Formula  Symmetry  Case  Functional  Remark  EA [eV]
ordered GeTe0.5Se0.5  Pmc2_1, no. 26  nanosheet, 2-layer  rev-vdW-DF2  doubtful: the cells may differ in a second way, such as a distortion that only some of them made, so their differences needn't come from the stated change  3.9